reaction Ru(CH2CHCH2)2(cod)* + O* → Ru(CH2CHCH2)(cod)* + CH2CHCH2O* on Ru(0001) precovered with 7.5 O per nm², 1.59 nm² cell, cod: 1,5-cyclooctadiene by harmonic transition-state theory on r²SCAN+rVV10//rev-vdW-DF2 (remark: the same calculation in rev-vdW-DF2 missed its lab check on clean surfaces' barriers; the barrier may be too high, as the path starts above the reactants' lowest state; only an estimate, as no saddle converged; may be too fast, as any rise to the separated fragments isn't counted) -> log10 of the forward rate coefficient in s⁻¹ per surface site at 200 °C, for unit coverages of the reactants -6.1, log10 of the forward rate coefficient in s⁻¹ per surface site at 300 °C, for unit coverages of the reactants -2.7, log10 of the forward rate coefficient in s⁻¹ per surface site at 400 °C, for unit coverages of the reactants -0.4
MoH2Cp2* → MoH2(Cp)* + (Cp)* on Mo(321) at a H precoverage of 10.8 nm⁻², 1.67 nm² cell by harmonic transition-state theory on r²SCAN+rVV10//rev-vdW-DF2 (remark: the same calculation in rev-vdW-DF2 missed its lab check on clean surfaces' barriers; an adsorbate's ring lies on the surface, and has nearly left its metal; may be too fast, as any rise to the separated fragments isn't counted) -> log10 k_fwd (s⁻¹) at 200 °C 12.2, log10 k_fwd (s⁻¹) at 300 °C 12.3, log10 k_fwd (s⁻¹) at 400 °C 12.3
reaction Ir(MeCp)(chd)* → Ir(MeCp)* + chd* on Ir(211) precovered with 7.7 NH per nm², 1.82 nm² cell, chd: 1,3-cyclohexadiene by harmonic transition-state theory on optB88-vdW//rev-vdW-DF2 (remark: the same calculation in rev-vdW-DF2 missed its lab check on clean surfaces' barriers; an adsorbate's ring lies on the surface, and has nearly left its metal; the barrier may be far too high, as the path may not begin at the reactant's lowest pose; a lower path may have been missed; DFT didn't follow the whole path; may be too fast, as any rise to the separated fragments isn't counted) -> log10 k_fwd (s⁻¹) at 200 °C -5.0, log10 k_fwd (s⁻¹) at 300 °C -1.6, log10 k_fwd (s⁻¹) at 400 °C 0.8
reaction Rh(EtCp)(cod)* → Rh(EtCp)* + cod* on Rh(111) precovered with 5.7 NH per nm², 1.57 nm² cell, cod: 1,5-cyclooctadiene by harmonic transition-state theory on optB88-vdW//rev-vdW-DF2 (remark: the same calculation in rev-vdW-DF2 missed its lab check on clean surfaces' barriers; the barrier may be too high, as the path starts above the reactants' lowest state; DFT didn't follow the whole path; may be too fast, as any rise to the separated fragments isn't counted) -> log10 k_fwd (s⁻¹) at 200 °C -13.1, log10 k_fwd (s⁻¹) at 300 °C -8.4, log10 k_fwd (s⁻¹) at 400 °C -5.2, log10 of the probability of reaction per impinging gas molecule at 300 °C, provided the layer does not block it -16.3